First-principles data

- NiPdCuAl (F-43m): r²SCAN colour CIELAB (L*) 80, colour CIELAB (a*) -3, colour CIELAB (b*) 4, colour CIELAB (C*) 5
- Ca3CdBr6Cl2 (C2/m, monoclinic): r²SCAN+rVV10 shifted to the HSE06 gap refractive index at long wavelengths 1.81, electronic permittivity 3.28, refractive index at 589 nm 1.85, birefringence at long wavelengths 0.027, birefringence at 589 nm 0.029, Abbe number 32
- ThPt2 (I4/mmm, tetragonal): r²SCAN mean Bader charge (Th) 1.96 e, mean Bader charge (Pt) -0.98 e
- RbNaThBr6 (P-31c, trigonal): r²SCAN+rVV10 field gradient Vzz (Br) 6.73 ×10²¹ V/m², field gradient's asymmetry (Br) 0.44, quadrupole coupling size (Br) 50.2 MHz, highest NQR line (Br) 25.9 MHz
- Ba2Mg3Sn4 (C2/m, monoclinic): HSE06 computed band gap 0.00 eV
- BaHgSbH (P3m1, trigonal): r²SCAN+rVV10 electrons per atom (filled shells, Sb 5p) 4.6, band centre from the valence band top (filled shells, Sb 5p) -1.94 eV, electrons per atom (filled shells, H 1s) 1.5, band centre from the valence band top (filled shells, H 1s) -3.53 eV
- Y6C2PS3 (C2/m, monoclinic): r²SCAN formation energy -1.74 eV/atom
- Mg5Ag4Al4 (I4/m, tetragonal): r²SCAN field gradient Vzz (Ag) -1.48 ×10²¹ V/m², field gradient's asymmetry (Ag) 0.32, field gradient Vzz (Al) 1.14 ×10²¹ V/m², field gradient's asymmetry (Al) 0.22, quadrupole coupling size (Al) 4.02 MHz, highest NQR line (Al) 1.20 MHz
- K4TlMn3Br12 (Im-3m): r²SCAN+U+rVV10 mean Bader basin volume (K) 25.6 Å³, mean Bader basin volume (Tl) 22.4 Å³, mean Bader basin volume (Mn) 11.8 Å³, mean Bader basin volume (Br) 39.3 Å³
- Sc2C (R-3m, rhombohedral): r²SCAN formation energy -0.58 eV/atom
- CrVS4 (P-6m2): r²SCAN+rVV10 other spins edge below the valence band top 0.42 eV, other spins edge above the conduction band bottom 0.13 eV
- Ba4PtTi2O10 (Cmce, orthorhombic): r²SCAN mean electron effective mass 1.90 m_e